{"formula": "CaVB4", "sg": "#191", "case": "Nb replacing vanadium, 1 out of 4", "xc": "mBEEF", "near-Fermi-level density of states (DOS, window half-width ≈ 0.4 eV) [states/eV per atom]": 0.314}
{"formula": "Sr2Au7Zn", "sg": "#115", "case": "neutral Sr monovacancy, 30-site supercell, all Δμ = 0 relative to the elemental phases", "xc": "PBEsol", "defect formation energy [eV]": 3.60}
{"formula": "Mn2Ta2O7", "sg": "#12", "xc": "r2SCAN", "remark": "not the ground state", "theoretical width of the largest electronic gap close to EF [eV]": 2.338, "theoretical occupied-unoccupied gap [eV]": 2.338}
{"formula": "Rb2PoBr6", "sg": "#225", "case": "In replacing Po, 1 out of 4", "xc": "r2SCAN", "theoretical width of the largest electronic gap close to EF [eV]": 2.740, "theoretical occupied-unoccupied gap [eV]": 0.000}
{"formula": "Pt3Si", "sg": "C2/m", "case": "(010) surface, 7.8 Å film", "xc": "r2SCAN+SOC", "near-Fermi-level density of states (DOS, window half-width ≈ 0.2 eV) [states/eV per atom]": 0.529}
{"formula": "Ra2AuInO4", "sg": "#123", "xc": "r2SCAN", "cell length a [Å]": 4.225, "c-axis length [Å]": 8.583}
{"formula": "CsRbAuP", "sg": "#40", "case": "(010) surface, 19.0 Å thick", "xc": "HSE06", "ionization potential (IP) [eV]": 1.99}
{"formula": "V6GaRh", "sg": "#200", "xc": "MACE-MPA-0 (machine-learned potential)", "mean atomic volume [Å³/atom]": 13.5}
{"formula": "Sr5MgIn4", "sg": "P4/mmm", "case": "(110) surface, 11.4 Å film", "xc": "r2SCAN+D4", "vacuum work function [eV]": 2.87}
{"formula": "TiNb5C2As2", "sg": "#38", "xc": "r2SCAN", "near-Fermi-level density of states (DOS, window half-width ≈ 0.4 eV) [states/eV per atom]": 0.481, "energy relative to the composition-weighted average of Nb3CAs and Ti3CAs in their Cmcm forms [meV/atom]": -27.45}
{"formula": "NaBaHgBi", "sg": "#216", "case": "(110) surface, 14.1 Å thick", "xc": "r2SCAN+SOC", "remark": "doubtful: it includes the strain energy of another functional's geometry", "surface energy σ [J m⁻²]": 0.41}
{"formula": "Hg6SSe2Te3", "sg": "P1", "xc": "TPSSh", "remark": "doubtful", "theoretical width of the largest electronic gap close to EF [eV]": 0.272, "theoretical occupied-unoccupied gap [eV]": 0.272}